According to r2SCAN meta-GGA, Cu3Au-type VPt3 has a spin polarisation P of the electric current of 47 %, a minimum plasma frequency over all directions of 4.63 eV, a largest principal plasma frequency of 4.63 eV, a ρλ product of 9.4 10⁻¹⁶ Ω m², a best-axis resistivity scaling figure of merit ρ_0 × λ of 9.4 10⁻¹⁶ Ω m² and a resistivity–mean free path product along the least favorable axis of 9.4 10⁻¹⁶ Ω m².
According to r2SCAN meta-GGA, Mn2Fe2N (P4/mmm, tetragonal) has a spin polarisation P of the electric current of 1 %, a minimum plasma frequency over all directions of 3.45 eV, a largest principal plasma frequency of 3.90 eV, a ρλ product of 14.2 10⁻¹⁶ Ω m², a best-axis resistivity scaling figure of merit ρ_0 × λ of 13.6 10⁻¹⁶ Ω m² and a resistivity–mean free path product along the least favorable axis of 15.5 10⁻¹⁶ Ω m².
According to r2SCAN meta-GGA, Fe3Si (Pm-3m, cubic) has a spin polarisation P of the electric current of 60 %, a minimum plasma frequency over all directions of 5.58 eV, a largest principal plasma frequency of 5.58 eV, a ρλ product of 9.2 10⁻¹⁶ Ω m², a best-axis resistivity scaling figure of merit ρ_0 × λ of 9.2 10⁻¹⁶ Ω m² and a resistivity–mean free path product along the least favorable axis of 9.2 10⁻¹⁶ Ω m².
According to r2SCAN meta-GGA, antiperovskite FeNi3N has a spin polarisation P of the electric current of 6 %, a minimum plasma frequency over all directions of 3.56 eV, a largest principal plasma frequency of 3.56 eV, a ρλ product of 10.4 10⁻¹⁶ Ω m², a best-axis resistivity scaling figure of merit ρ_0 × λ of 10.4 10⁻¹⁶ Ω m² and a resistivity–mean free path product along the least favorable axis of 10.4 10⁻¹⁶ Ω m².